DFT results

An unsupported nanowire of diameter 0.56 nm with its axis along [111], made of Rh in Fm-3m (12 atoms per unit cell) was studied in PBEsol on rescaled r2SCAN geometries (remark: a lower magnetic state may have been missed), where its N(EF) equals 1.98 states/(eV atom).